At the LAK on r2SCAN geometries level, an O atom (bonded to 3 Zn; to 4 Zn without the defect; 2.85 Å from the defect) at interstitial H (charge +1; as a hydroxyl; nearest metals Zn at 2.4 Å, Zn at 2.5 Å, Zn at 2.6 Å, Ga at 2.6 Å and In at 2.6 Å) in amorphous InGaZnO4 (cooled at 270 K/ps) (remark: such values missed their lab check; a learned potential made the glass) shows a quadrupole coupling C_Q of ¹⁷O of 5.19 MHz.